Calculated properties

Task: estimate the HISS result for V_O with added F near the a-ZrO2/a-Al2O3 interface (at a depth of 0.1 Å in amorphous Al2O3 from interface 1) (remark: one site in one model; the glass itself may hold the carrier; the defect moves or rebonds away from this site; includes a wider rearrangement of the stack; the same calculation in HSE06 missed its lab check).
Answer: thermodynamic transition level ε(+1/-1) relative to the valence band maximum of amorphous ZrO2 5.28 eV